Computed values

Compound, Space group, System, Method, Volume change [%]
WZrS3Se, No. 156, at 2 GPa, rev-vdW-DF2, -4.439
Sc2LuAlO6, No. 187, at 1.5 GPa, DFT-r2SCAN, -0.822
Si3C2Ge, P3m1, at 15 GPa, DFT-PBEsol, -8.615
HfTa2C2Si, No. 164, at 5 GPa, DFT-r2SCAN, -2.150
ZrSi3C2Ge2, No. 160, at 5 GPa, DFT-PBEsol, -3.716
Al6P5As, P-4m2, at 2 GPa, DFT-PBEsol, -2.236
Si5Ge2Sn3, No. 160, at 3 GPa, DFT-PBEsol, -4.069
alpha-cristobalite silica, No. 92, at 1.5 GPa, DFT-PBEsol, -9.713
La2FeTiO6, P4/mmm, at 1.5 GPa, DFT-PBE, -0.932
Ce2RuAlO6, No. 123, at 5 GPa, DFT-PBEsol, -2.188
HfZrN2, P3m1, at 12 GPa, DFT-PBEsol, -3.932
paraelectric LiNbO3, R-3c, at 2.5 GPa, DFT-PBEsol, -1.557
Cd3ZnSeTe3, R3m, at 1.5 GPa, DFT-r2SCAN, -3.052
GaAlP2, No. 156, at 1 GPa, DFT-PBE, -1.212
SbTe3, No. 160, at 4 GPa, DFT-PBEsol, -7.355
ZnSn3O4, No. 99, at 1.5 GPa, r2SCAN+rVV10, -4.779